formula  space group  case  theory  result
In3P2As  Cm, monoclinic  biaxially strained by -1% in the (001) plane  PBEsol  strain-induced change in total energy 2.080 meV atom⁻¹; mean in-plane stress (negative in compression) -1.253 GPa
TiReSi  P-62m  +3% uniaxial strain along [0001]  r2SCAN  electronic DOS in a window of about ±0.2 eV centered on the Fermi energy 0.242 states/eV per atom; strain-induced change in total energy 10.81 meV atom⁻¹; stress along the uniaxial loading direction (positive for tension) 7.839 GPa